Task: estimate the r2SCAN meta-GGA result for In substituting for Au in ZrAu (P4/nmm) (1 in 16).
Answer: lattice constant a 3.548 Å, unit-cell parameter c 6.378 Å, ⟨d_NN⟩ (dopant site, 14-fold coordination) 3.165 Å and volume change per atom 0.768 %

Task: estimate the r2SCAN meta-GGA result for a N-on-O substitution (4-fold site) in Zn2SiO4 (P-3m1, #164) (12.5% N substitution).
Answer: lattice constant a 5.939 Å, unit-cell parameter c 4.896 Å, mean shortest interatomic distance from the doping site 1.697 Å and volume change per atom 0.090 %

Q: What does r2SCAN meta-GGA give for a Mo-on-W substitution in WPd2 (I4/mmm, #139) (20% Mo substitution)?
A: The lattice constant a is 2.755 Å, the unit-cell parameter c is 11.92 Å, the ⟨d_NN⟩ (dopant site, 12-fold coordination) is 2.749 Å and the volume change per atom is -0.168 %.

Task: estimate the r2SCAN meta-GGA result for a vanadium-on-Cd substitution in rock-salt CdS (6.25% V substitution).
Answer: lattice constant a 5.433 Å, ⟨d_NN⟩ (dopant site, 6-fold coordination) 2.605 Å and volume change per atom -1.122 %

Task: estimate the r2SCAN meta-GGA result for HfN (P6_3/mmc, #194).
Answer: lattice constant a 3.143 Å and unit-cell parameter c 5.429 Å

Task: estimate the HSE06 hybrid DFT result for a Se-on-N substitution in chalcopyrite-type CuPN2 (on 1 of 20 sublattice sites).
Answer: lattice constant a 4.562 Å, unit-cell parameter c 7.752 Å, ⟨d_NN⟩ (dopant site, 2-fold coordination) 2.204 Å and volume change per atom 4.947 %

Q: What does r2SCAN meta-GGA give for Hf2Nb2CN2 (Imm2, #44)?
A: The lattice constant a is 4.480 Å, the cell parameter along the b axis is 4.484 Å and the unit-cell parameter c is 8.957 Å.

Q: What does r2SCAN meta-GGA give for Zr5Al2Sn (Fmmm, #69)?
A: The lattice constant a is 10.44 Å, the cell parameter along the b axis is 10.44 Å and the unit-cell parameter c is 12.56 Å.

Task: estimate the DFT (PBEsol) result for Cd2Zn4STe5 (P1, #1).
Answer: lattice constant a 4.302 Å, cell parameter along the b axis 7.450 Å and unit-cell parameter c 11.38 Å

Q: What does r2SCAN meta-GGA give for K2AgCuTe2 (P-6m2, #187)?
A: The lattice constant a is 4.637 Å and the unit-cell parameter c is 9.810 Å.

Task: estimate the r2SCAN meta-GGA result for Ge substituting for Si (site 7 of 10) in Sn2Si5 (P1) (1 in 20).
Answer: lattice constant a 4.053 Å, cell parameter along the b axis 9.131 Å, unit-cell parameter c 10.02 Å, ⟨d_NN⟩ (dopant site, 4-fold coordination) 2.439 Å and volume change per atom 0.452 %

Q: What does r2SCAN meta-GGA give for a S-on-C substitution in Cr23C6 (Fm-3m, #225) (on 1 of 6 sublattice sites)?
A: The lattice constant a is 10.57 Å, the ⟨d_NN⟩ (dopant site, 8-fold coordination) is 2.211 Å and the volume change per atom is 2.694 %.